First-principles data

* a-InGaZnO4 at a low density of 4.75 g/cm³, O atom (bonded to 2 In and 1 Ga at 1.87 to 2.12 Å), pristine structure from quench run 5: r2SCAN with semicore states (remark: such values missed their lab check; a learned potential made the glass) quadrupole coupling C_Q of ¹⁷O 5.18 MHz
* amorphous InGaZnO_x (In/Ga/Zn molar ratio 2/3/1), O atom (bonded to 3 In and 1 Ga at 1.88 to 2.37 Å), pristine structure from quench run 2: r2SCAN (remark: such values missed their lab check; a learned potential made the glass) quadrupole coupling C_Q of ¹⁷O -2.49 MHz, field-gradient asymmetry η 0.65
* amorphous In-Ga-Zn oxide (In:Ga:Zn = 2:2:1), O atom (bonded to 2 Ga and 1 Zn; 3.79 Å from the defect) at interstitial H (charge -1; as H on metal; nearest metals Zn at 1.6 Å, In at 2.0 Å, In at 3.3 Å, Ga at 3.4 Å and In at 3.6 Å): LAK on r2SCAN geometries (remark: such values missed their lab check; a learned potential made the glass; usually not the lowest form at this charge; includes a lasting rearrangement of the glass) quadrupole coupling C_Q of ¹⁷O 4.92 MHz
* amorphous InGaZnO_x (In/Ga/Zn molar ratio 1/1/2), O atom (bonded to 1 Ga and 2 Zn at 1.82 to 1.95 Å), pristine structure from quench run 4: HSE06 on r2SCAN geometries (remark: such values missed their lab check; a learned potential made the glass) quadrupole coupling C_Q of ¹⁷O 4.52 MHz
* amorphous Ga2O3, O atom (bonded to 4 Ga; to 3 Ga without the defect; 2.72 Å from the defect) at an O vacancy holding one H (charge +1; as H on metal; the missing O was bonded to 3 Ga; nearest metals Ga at 1.7 Å, Ga at 1.8 Å, Ga at 2.4 Å, Ga at 3.0 Å and Ga at 3.1 Å): r2SCAN (remark: such values missed their lab check; a learned potential made the glass; includes a lasting rearrangement of the glass) quadrupole coupling C_Q of ¹⁷O 3.20 MHz, field-gradient asymmetry η 0.72
* amorphous In-Ga-Zn oxide (In:Ga:Zn = 4:1:1), O atom (bonded to 3 In; 3.55 Å from the defect) at an O vacancy (charge 0; the missing O was bonded to 3 In and 1 Zn; nearest metals In at 1.9 Å, In at 2.0 Å, In at 2.4 Å, Zn at 2.7 Å and Ga at 3.6 Å): r2SCAN (remark: such values missed their lab check; a learned potential made the glass; it may ionize in a larger cell; the sign means little, as η is near 1) quadrupole coupling C_Q of ¹⁷O 4.94 MHz, field-gradient asymmetry η 0.93
* amorphous In-Ga-Zn oxide (In:Ga:Zn = 3:1:2), O atom (bonded to 2 In and 2 Zn; 2.83 Å from the defect) at interstitial H (charge +1; as a hydroxyl; nearest metals Zn at 2.3 Å, Zn at 2.5 Å, Zn at 2.5 Å, In at 2.6 Å and In at 2.7 Å): LAK on r2SCAN geometries (remark: such values missed their lab check; a learned potential made the glass) quadrupole coupling C_Q of ¹⁷O 3.05 MHz